Q: What does HSE06 on r²SCAN geometries give for an O atom (bonded to 3 In and 1 Zn; 3.06 Å from the defect) at two interstitial H from a split H2 (charge 0; as one H on metal and a hydroxyl; the metals nearest to either H are Zn at 1.6 Å, Zn at 2.4 Å, Zn at 2.4 Å, Zn at 2.5 Å and In at 2.6 Å) in amorphous In-Zn oxide (In:Zn = 1:2) (remark: such values missed their lab check; a learned potential made the glass)?
A: The ¹⁷O quadrupole coupling C_Q (eQV_zz/h) is 2.77 MHz.

Task: estimate the LAK on r²SCAN geometries result for an O atom (bonded to 2 Ga and 2 Zn; 3.61 Å from the defect) at interstitial H (charge -1; as a hydroxyl; nearest metals Zn at 2.3 Å, Ga at 2.4 Å, Ga at 2.5 Å, Zn at 2.6 Å and Ga at 3.3 Å) in amorphous Ga-Zn-O with Ga:Zn = 2:1 (remark: such values missed their lab check; a learned potential made the glass; it may ionize in a larger cell; metals trap two of the electrons).
Answer: ¹⁷O quadrupole coupling C_Q (eQV_zz/h) 3.86 MHz

Task: estimate the HSE06 on r²SCAN geometries result for an O atom (bonded to 3 Ga; 3.01 Å from the defect) at an O vacancy (charge +2; the missing O was bonded to 1 In and 2 Ga; nearest metals Ga at 1.9 Å, Ga at 2.1 Å, In at 2.4 Å, In at 3.4 Å and In at 3.6 Å) in amorphous In-Ga-O with In:Ga = 1:1 (remark: such values missed their lab check; a learned potential made the glass).
Answer: ¹⁷O quadrupole coupling C_Q (eQV_zz/h) 6.40 MHz

Task: estimate the r2SCAN result for an O atom (bonded to 2 Ga and 1 Zn; 3.21 Å from the defect) at an O vacancy holding one H (charge +1; as H on metal; the missing O was bonded to 2 Ga and 1 Zn; nearest metals Zn at 1.9 Å, Ga at 2.0 Å, Ga at 3.1 Å, Zn at 3.3 Å and Zn at 3.5 Å) in amorphous Ga-Zn-O with Ga:Zn = 1:1 (remark: such values missed their lab check; a learned potential made the glass).
Answer: ¹⁷O quadrupole coupling C_Q (eQV_zz/h) 5.70 MHz and η (EFG) 0.46

Q: What does LAK on r²SCAN geometries give for an O atom (bonded to 1 In, 1 Ga and 2 Zn at 1.90 to 2.25 Å) in amorphous phase of In-Ga-Zn-O with 1:1:4 cation stoichiometry (sample 6, generated by quenching, no defect introduced) (remark: such values missed their lab check; a learned potential made the glass)?
A: The ¹⁷O quadrupole coupling C_Q (eQV_zz/h) is 2.86 MHz.

Task: estimate the LAK on r²SCAN geometries result for an O atom (bonded to 2 Ga and 1 Zn; 3.78 Å from the defect) at interstitial H (charge -1; as a hydroxyl; nearest metals Ga at 2.5 Å, Ga at 2.5 Å, Ga at 2.5 Å, Zn at 2.6 Å and Ga at 3.2 Å) in amorphous Ga-Zn-O with Ga:Zn = 5:1 (remark: such values missed their lab check; a learned potential made the glass; metals trap two of the electrons; the sign means little, as η is near 1).
Answer: ¹⁷O quadrupole coupling C_Q (eQV_zz/h) -4.13 MHz

Q: What does LAK on r²SCAN geometries give for an O atom (bonded to 2 Ga and 1 Zn at 1.81 to 1.96 Å) in amorphous Ga-Zn-O with Ga:Zn = 1:2 (sample 3, generated by quenching, no defect introduced) (remark: such values missed their lab check; a learned potential made the glass)?
A: The ¹⁷O quadrupole coupling C_Q (eQV_zz/h) is 5.38 MHz.

Q: What does HSE06 on r²SCAN geometries give for an O atom (bonded to 4 In; 3.23 Å from the defect) at two interstitial H from a split H2 (charge 0; as one H on metal and a hydroxyl; the metals nearest to either H are In at 1.8 Å, Zn at 2.3 Å, In at 2.6 Å, In at 2.8 Å and In at 3.2 Å) in amorphous In-Zn-O with In:Zn = 5:1 (remark: such values missed their lab check; a learned potential made the glass)?
A: The ¹⁷O quadrupole coupling C_Q (eQV_zz/h) is 3.62 MHz.